{"formula": "Pb2Si4CGe5", "sg": "No. 156", "xc": "PET-OMat-S (machine-learned potential)", "bulk modulus K [GPa]": 53}
{"formula": "YP", "sg": "No. 194", "xc": "PET-MAD-S 1.6 (machine-learned potential)", "bulk modulus K [GPa]": 66}
{"formula": "Ge5Si7", "sg": "P3m1", "xc": "GFN1-xTB (tight binding)", "bulk modulus K [GPa]": 78}
{"formula": "Hg2Cd2S3Se", "sg": "No. 156", "xc": "DFT (PBE)", "bulk modulus K [GPa]": 49}
{"formula": "BiSb", "sg": "No. 160", "xc": "PBE+D3(BJ)", "bulk modulus K [GPa]": 41}
{"formula": "Sc3InN4", "sg": "No. 12", "xc": "DFT (PBEsol)", "bulk modulus K [GPa]": 203}
{"formula": "NbTiSe4", "sg": "No. 31", "xc": "MACE-MPA-0 (machine-learned potential)", "bulk modulus K [GPa]": 51}
{"formula": "Hg2SSe", "sg": "No. 156", "xc": "SevenNet-0 (machine-learned potential)", "bulk modulus K [GPa]": 44}
{"formula": "In2Al2PAs3", "sg": "No. 25", "case": "using the In2Al2PSb3 cell parameters", "xc": "DFT (PBEsol)", "bulk modulus K [GPa]": 27}
{"formula": "Ba2FeTaO6", "sg": "No. 123", "xc": "MACE-MPA-0 (machine-learned potential)", "bulk modulus K [GPa]": 141}
{"formula": "Pb2HfSnO6", "sg": "No. 160", "xc": "SevenNet-l3i5 (machine-learned potential)", "bulk modulus K [GPa]": 119}
{"formula": "PdHgPb4", "sg": "No. 97", "xc": "PET-OMat-S (machine-learned potential)", "bulk modulus K [GPa]": 47}
{"formula": "B2 LaMg", "xc": "DFT (PBE)", "bulk modulus K [GPa]": 35}
{"formula": "Y2PCl2F", "sg": "No. 47", "xc": "PET-MAD-S 1.6 (machine-learned potential)", "bulk modulus K [GPa]": 63}
{"formula": "Au3InGa2C3", "sg": "No. 189", "xc": "PET-MAD-S 1.6 (machine-learned potential)", "bulk modulus K [GPa]": 121}
{"formula": "Al4P3As", "sg": "No. 38", "xc": "r2SCAN+D4", "bulk modulus K [GPa]": 89}
{"formula": "CdSe", "sg": "No. 194", "xc": "PET-OMAD-S (machine-learned potential)", "bulk modulus K [GPa]": 69, "experiment": "CdSe (P63mc): bulk modulus = 54 GPa (polycrystal, 298 K)"}
{"formula": "FePdNi2", "sg": "No. 123", "xc": "EAM (force field)", "bulk modulus K [GPa]": 146}
{"formula": "L12 Fe3Ni", "xc": "PET-OMat-S (machine-learned potential)", "bulk modulus K [GPa]": 107}
{"formula": "L12 PtCu3", "xc": "DFT (PBEsol)", "bulk modulus K [GPa]": 200}
{"formula": "W3MoSi8", "sg": "No. 10", "xc": "PET-MAD-S 1.6 (machine-learned potential)", "bulk modulus K [GPa]": 201}
{"formula": "CaCuSe2", "sg": "No. 123", "xc": "DFT (PBEsol)", "bulk modulus K [GPa]": 54}
{"formula": "TiAg3", "sg": "No. 221", "xc": "DFT (PBE)", "bulk modulus K [GPa]": 93}
{"formula": "SiSn", "sg": "No. 221", "xc": "GFN1-xTB (tight binding)", "bulk modulus K [GPa]": 159}